Simulation summary

Q: What does HSE06 + spin-orbit coupling give for free carriers (electrons) in Al(OH)3 [P2_12_12_1, no. 19]?
A: The Seebeck coefficient (1e+18 cm⁻³ doping, 900 K) is -527 uV/K, the Seebeck coefficient (1e+19 cm⁻³ doping, 900 K) is -330 uV/K and the Seebeck coefficient (1e+20 cm⁻³ doping, 900 K) is -150 uV/K.

Q: What does HSE06 + spin-orbit coupling give for holes in CsPdCl3 [Ibam] (remark: The holes are so heavy that they may hop rather than move in bands, which the calculation assumes)?
A: The Seebeck coefficient (1e+18 cm⁻³ doping, 900 K) is 812 uV/K, the Seebeck coefficient (1e+19 cm⁻³ doping, 900 K) is 614 uV/K, the Seebeck coefficient (1e+20 cm⁻³ doping, 900 K) is 416 uV/K and the Seebeck coefficient (1e+21 cm⁻³ doping, 900 K) is 219 uV/K.

Task: estimate the HSE06 + spin-orbit coupling result for free carriers (electrons) in CsLiN2H4S2O6 [P-1, no. 2].
Answer: Seebeck coefficient (1e+18 cm⁻³ doping, 900 K) -554 uV/K, Seebeck coefficient (1e+19 cm⁻³ doping, 900 K) -357 uV/K and Seebeck coefficient (1e+20 cm⁻³ doping, 900 K) -172 uV/K

Task: estimate the HSE06 + spin-orbit coupling result for free carriers (electrons) in ilmenite-type LiNbO3 [R-3, no. 148].
Answer: Seebeck coefficient (1e+18 cm⁻³ doping, 900 K) -869 uV/K, Seebeck coefficient (1e+19 cm⁻³ doping, 900 K) -670 uV/K, Seebeck coefficient (1e+20 cm⁻³ doping, 900 K) -472 uV/K and Seebeck coefficient (1e+21 cm⁻³ doping, 900 K) -273 uV/K

Q: What does HSE06 + spin-orbit coupling give for holes in gallium fluoride (GaF3) [Cmcm, no. 63] (remark: The holes are so heavy that they may hop rather than move in bands, which the calculation assumes)?
A: The Seebeck coefficient (1e+18 cm⁻³ doping, 900 K) is 900 uV/K, the Seebeck coefficient (1e+19 cm⁻³ doping, 900 K) is 702 uV/K, the Seebeck coefficient (1e+20 cm⁻³ doping, 900 K) is 504 uV/K and the Seebeck coefficient (1e+21 cm⁻³ doping, 900 K) is 308 uV/K.

Task: estimate the r²SCAN + spin-orbit coupling result for free carriers (electrons) in Zr2N2Se [P6_3/mmc, no. 194] (remark: The undoped crystal's own electrons and holes change the coefficient by 10 μV/K or more up to 10¹⁹ per cm³ at 900 K, and the second set's often at heavier doping and lower temperature too. Those values hang on the gap, and on giving electrons and holes the same relaxation time. r2SCAN usually makes a gap too narrow. HSE06 gives these bands a gap of 1.13 eV).
Answer: Seebeck coefficient (1e+18 cm⁻³ doping, 900 K) -286 uV/K, Seebeck coefficient (1e+19 cm⁻³ doping, 900 K) -385 uV/K, Seebeck coefficient (1e+20 cm⁻³ doping, 900 K) -206 uV/K and Seebeck coefficient (1e+21 cm⁻³ doping, 900 K) -70 uV/K

Q: What does HSE06 + spin-orbit coupling give for holes in Ti(AsO4)F [C2/c, no. 15]?
A: The Seebeck coefficient (1e+18 cm⁻³ doping, 900 K) is 816 uV/K, the Seebeck coefficient (1e+19 cm⁻³ doping, 900 K) is 618 uV/K, the Seebeck coefficient (1e+20 cm⁻³ doping, 900 K) is 421 uV/K and the Seebeck coefficient (1e+21 cm⁻³ doping, 900 K) is 234 uV/K.

Q: What does HSE06 + spin-orbit coupling give for free carriers (electrons) in Mg2AsN3 [Cmc2_1, no. 36]?
A: The Seebeck coefficient (1e+18 cm⁻³ doping, 900 K) is -478 uV/K, the Seebeck coefficient (1e+19 cm⁻³ doping, 900 K) is -284 uV/K and the Seebeck coefficient (1e+20 cm⁻³ doping, 900 K) is -115 uV/K.